First-principles data

Calculations on Ti₃Pb (Pm3̄n) with HSE03 yield a spin polarisation near the Fermi level of -5.68 % and a maximum spin magnetic moment on a single atom of 0.973 μ_B.
Calculations on a 2D slab of Mn₂Ga₂Se₅ with BEEF-vdW (remark: not the ground state; doubtful) yield a spin polarisation near the Fermi level of 13.86 %.
With DFT-PBEsol, we obtain for CoIrAl₂ (P4/mmm) (superlattice, 2/2 stacking) a spin polarisation near the Fermi level of 11.31 % and a maximum spin magnetic moment on a single atom of 0.255 μ_B.
With DFT (r2SCAN), we obtain for NaLiTiCrSe₄ (P2) (superlattice, 2/2 stacking) a spin polarisation near the Fermi level of 97.16 % and a maximum spin magnetic moment on a single atom of 3.322 μ_B.
Calculations on CoNiSn (Cmcm) with DFT (r2SCAN) yield a spin polarisation near the Fermi level of -36.37 % and a maximum spin magnetic moment on a single atom of 1.498 μ_B.
Calculations on Ir₃PtNi₂ (P3m1) with hybrid DFT (HSE06) (remark: doubtful: the cells may be in different spin or electronic states, so their differences needn't come from the stated change) yield a spin polarisation near the Fermi level of 2.93 % and a maximum spin magnetic moment on a single atom of 1.327 μ_B.
With DFT (r2SCAN), we obtain for Mn₂C (I4/mcm) a spin polarisation near the Fermi level of 35.03 % and a maximum spin magnetic moment on a single atom of 1.746 μ_B.
Calculations on Sc6Ru4FeCo (P4/mmm) (1 + 1 superlattice) with AM05 yield a spin polarisation near the Fermi level of -22.25 % and a maximum spin magnetic moment on a single atom of 1.696 μ_B.
With DFT-PBEsol, we obtain for Y2Co3Ru3Ni4 (P6/mmm) (1 + 1 superlattice) a spin polarisation near the Fermi level of -33.80 % and a maximum spin magnetic moment on a single atom of 1.411 μ_B.
With DFT-PBEsol, we obtain for BaCrNiAs₂ (I4̄m2) (remark: doubtful) a spin polarisation near the Fermi level of 30.91 %.
With DFT-PBEsol, we obtain for MnVRh2 (P4/mmm) (3 + 3 superlattice) (remark: not the ground state) a spin polarisation near the Fermi level of 8.43 %.
Calculations on post-perovskite CaIrO₃ with DFT (r2SCAN) (remark: doubtful) yield a spin polarisation near the Fermi level of -43.91 %.